DFT results

## GaPbIO6 (P312), (11-20) surface, 5.2 Å film
optPBE-vdW results
remark: doubtful: it includes the strain energy of another functional's geometry
surface energy: 0.91 J m-2